Relaxed structures from a DFT study of SiHBr adsorbed on Sc/Si-terminated ScSi(010) (axes c < a < b)

They can include metastable forms and reference structures, such as a clean host or a free molecule. Learned potentials proposed many of the starting structures, and made any amorphous part.

A slab (BrHSc32Si33), relaxed in rev-vdW-DF2 with the first 32 atoms held:
67
Lattice="10.8048 0 0 -0.896 10.7675 0 0 0 25" pbc="T T F"
Sc 0.619 0.673 6
Sc 6.022 0.673 6
Sc 3.096 3.365 6
Sc 8.499 3.365 6
Sc 0.171 6.057 6
Sc 5.574 6.057 6
Sc 2.648 8.749 6
Sc 8.051 8.749 6
Si 3.321 0.673 6.562
Si 8.723 0.673 6.562
Si 0.395 3.365 6.562
Si 5.798 3.365 6.562
Si 2.873 6.057 6.562
Si 8.275 6.057 6.562
Si -0.053 8.749 6.562
Si 5.35 8.749 6.562
Si 4.559 2.019 8.182
Si 9.961 2.019 8.182
Si 1.634 4.711 8.182
Si 7.036 4.711 8.182
Si 4.111 7.403 8.182
Si 9.514 7.403 8.182
Si 1.186 10.095 8.182
Si 6.588 10.095 8.182
Sc 1.858 2.019 8.744
Sc 7.26 2.019 8.744
Sc 4.335 4.711 8.744
Sc 9.738 4.711 8.744
Sc 1.41 7.403 8.744
Sc 6.812 7.403 8.744
Sc 3.887 10.095 8.744
Sc 9.289 10.095 8.744
Sc 4.551 2.029 10.918
Sc 7.027 4.761 10.93
Sc 4.115 7.371 10.942
Sc 9.502 7.411 10.947
Sc 1.16 10.079 10.924
Sc 6.608 10.099 10.931
Sc 9.994 2.018 10.952
Sc 1.637 4.686 10.961
Si 7.299 2.08 11.43
Si 3.852 10.054 11.448
Si 1.875 2.001 11.535
Si 4.337 4.698 11.544
Si 9.741 4.716 11.49
Si 1.409 7.382 11.497
Si 6.798 7.433 11.546
Si 9.283 10.1 11.517
Si 6.041 0.69 12.831
Si 0.653 0.629 13.11
Si 8.468 3.415 13.068
Si 2.651 8.72 13.14
Si 3.089 3.336 13.2
Si 0.168 6.025 13.172
Si 5.563 6.08 13.205
Si 8.049 8.796 13.193
Sc 2.863 6.042 13.608
Sc 8.269 6.074 13.595
Sc -0.041 8.731 13.589
Sc 3.419 0.62 13.669
Sc 5.826 3.295 13.666
Sc 5.34 8.89 13.689
Sc 8.685 0.78 13.811
Sc 0.317 3.275 13.754
Si 5.857 0.819 15.138
H 6.156 10.507 15.232
Br 10.038 2.11 15.944

A slab (BrHSc32Si33), relaxed in rev-vdW-DF2 with the first 32 atoms held:
67
Lattice="10.8048 0 0 -0.896 10.7675 0 0 0 25" pbc="T T F"
Sc 0.619 0.673 6
Sc 6.022 0.673 6
Sc 3.096 3.365 6
Sc 8.499 3.365 6
Sc 0.171 6.057 6
Sc 5.574 6.057 6
Sc 2.648 8.749 6
Sc 8.051 8.749 6
Si 3.321 0.673 6.562
Si 8.723 0.673 6.562
Si 0.395 3.365 6.562
Si 5.798 3.365 6.562
Si 2.873 6.057 6.562
Si 8.275 6.057 6.562
Si -0.053 8.749 6.562
Si 5.35 8.749 6.562
Si 4.559 2.019 8.182
Si 9.961 2.019 8.182
Si 1.634 4.711 8.182
Si 7.036 4.711 8.182
Si 4.111 7.403 8.182
Si 9.514 7.403 8.182
Si 1.186 10.095 8.182
Si 6.588 10.095 8.182
Sc 1.858 2.019 8.744
Sc 7.26 2.019 8.744
Sc 4.335 4.711 8.744
Sc 9.738 4.711 8.744
Sc 1.41 7.403 8.744
Sc 6.812 7.403 8.744
Sc 3.887 10.095 8.744
Sc 9.289 10.095 8.744
Sc 9.969 2.007 10.948
Sc 1.637 4.688 10.947
Sc 7.023 4.717 10.948
Sc 4.13 7.389 10.904
Sc 9.489 7.404 10.947
Sc 1.17 10.113 10.903
Sc 4.553 2.05 10.952
Sc 6.619 10.091 10.952
Si 1.378 7.369 11.435
Si 3.927 10.138 11.448
Si 1.869 2.017 11.547
Si 7.26 2.018 11.497
Si 4.32 4.723 11.545
Si 9.735 4.708 11.486
Si 6.809 7.414 11.547
Si 9.303 10.081 11.545
Si 2.652 8.753 12.806
Si 6.026 0.677 13.149
Si 0.164 6.05 13.127
Si 0.629 0.66 13.179
Si 3.092 3.382 13.212
Si 8.498 3.364 13.156
Si 5.56 6.065 13.179
Si 8.069 8.746 13.212
Sc 8.718 0.675 13.604
Sc 0.389 3.369 13.601
Sc 5.8 3.36 13.604
Sc 8.279 6.05 13.601
Sc 3.33 0.535 13.698
Sc 2.849 6.239 13.713
Sc 0.131 8.74 13.713
Sc 5.213 8.746 13.699
H 1.723 7.731 15.101
Si 2.805 8.913 15.276
Br 2.792 8.901 17.668

A slab (BrHSc32Si33), relaxed in rev-vdW-DF2 with the first 32 atoms held:
67
Lattice="10.8048 0 0 -0.896 10.7675 0 0 0 25" pbc="T T F"
Sc 0.619 0.673 6
Sc 6.022 0.673 6
Sc 3.096 3.365 6
Sc 8.499 3.365 6
Sc 0.171 6.057 6
Sc 5.574 6.057 6
Sc 2.648 8.749 6
Sc 8.051 8.749 6
Si 3.321 0.673 6.562
Si 8.723 0.673 6.562
Si 0.395 3.365 6.562
Si 5.798 3.365 6.562
Si 2.873 6.057 6.562
Si 8.275 6.057 6.562
Si -0.053 8.749 6.562
Si 5.35 8.749 6.562
Si 4.559 2.019 8.182
Si 9.961 2.019 8.182
Si 1.634 4.711 8.182
Si 7.036 4.711 8.182
Si 4.111 7.403 8.182
Si 9.514 7.403 8.182
Si 1.186 10.095 8.182
Si 6.588 10.095 8.182
Sc 1.858 2.019 8.744
Sc 7.26 2.019 8.744
Sc 4.335 4.711 8.744
Sc 9.738 4.711 8.744
Sc 1.41 7.403 8.744
Sc 6.812 7.403 8.744
Sc 3.887 10.095 8.744
Sc 9.289 10.095 8.744
Sc 4.533 2.004 10.924
Sc 9.982 2.024 10.931
Sc 7.028 4.721 10.918
Sc 9.504 7.453 10.93
Sc 1.175 10.103 10.947
Sc 6.592 10.063 10.942
Sc 1.666 4.71 10.952
Sc 4.114 7.378 10.961
Si 7.225 1.979 11.448
Si 9.776 4.772 11.43
Si 1.852 2.025 11.517
Si 4.353 4.693 11.535
Si 1.414 7.408 11.49
Si 6.814 7.39 11.545
Si 3.886 10.074 11.497
Si 9.275 10.125 11.546
Si 8.518 3.382 12.831
Si 6.024 0.645 13.14
Si 3.13 3.321 13.11
Si 0.141 6.107 13.068
Si 0.617 0.721 13.193
Si 5.567 6.028 13.2
Si 2.645 8.717 13.172
Si 8.04 8.773 13.205
Sc 3.332 0.655 13.588
Sc 5.34 8.734 13.608
Sc -0.057 8.766 13.595
Sc 8.714 0.815 13.689
Sc 5.896 3.312 13.669
Sc 8.304 5.987 13.666
Sc 0.358 3.472 13.81
Sc 2.795 5.967 13.753
Si 8.334 3.511 15.138
H 9.53 2.432 15.232
Br 1.713 4.801 15.944

A slab (BrHSc32Si33), relaxed in rev-vdW-DF2 with the first 32 atoms held:
67
Lattice="10.8048 0 0 -0.896 10.7675 0 0 0 25" pbc="T T F"
Sc 0.619 0.673 6
Sc 6.022 0.673 6
Sc 3.096 3.365 6
Sc 8.499 3.365 6
Sc 0.171 6.057 6
Sc 5.574 6.057 6
Sc 2.648 8.749 6
Sc 8.051 8.749 6
Si 3.321 0.673 6.562
Si 8.723 0.673 6.562
Si 0.395 3.365 6.562
Si 5.798 3.365 6.562
Si 2.873 6.057 6.562
Si 8.275 6.057 6.562
Si -0.053 8.749 6.562
Si 5.35 8.749 6.562
Si 4.559 2.019 8.182
Si 9.961 2.019 8.182
Si 1.634 4.711 8.182
Si 7.036 4.711 8.182
Si 4.111 7.403 8.182
Si 9.514 7.403 8.182
Si 1.186 10.095 8.182
Si 6.588 10.095 8.182
Sc 1.858 2.019 8.744
Sc 7.26 2.019 8.744
Sc 4.335 4.711 8.744
Sc 9.738 4.711 8.744
Sc 1.41 7.403 8.744
Sc 6.812 7.403 8.744
Sc 3.887 10.095 8.744
Sc 9.289 10.095 8.744
Sc 4.541 2.062 10.939
Sc 1.633 4.687 10.943
Sc 7.02 4.712 10.946
Sc 4.144 7.402 10.922
Sc 9.498 7.39 10.927
Sc 1.175 10.115 10.91
Sc 9.952 1.995 10.959
Sc 6.619 10.089 10.959
Si 3.93 10.154 11.426
Si 1.85 2.016 11.541
Si 7.253 2.018 11.504
Si 4.318 4.737 11.544
Si 9.729 4.691 11.491
Si 1.385 7.369 11.461
Si 6.815 7.404 11.522
Si 9.304 10.075 11.526
Si 2.696 8.772 12.819
Si 5.971 0.706 13.087
Si 0.166 6.033 13.138
Si 8.11 8.701 13.116
Si 0.593 0.652 13.178
Si 8.488 3.336 13.17
Si 3.078 3.391 13.209
Si 5.568 6.094 13.189
Sc 0.378 3.356 13.608
Sc 5.782 3.374 13.601
Sc 8.285 6.039 13.593
Sc 3.293 0.585 13.663
Sc 2.857 6.212 13.695
Sc 0.104 8.73 13.68
Sc 8.637 0.584 13.755
Sc 5.336 8.826 13.817
H 1.661 7.715 15.102
Si 2.752 8.906 15.156
Br 6.703 10.214 15.951
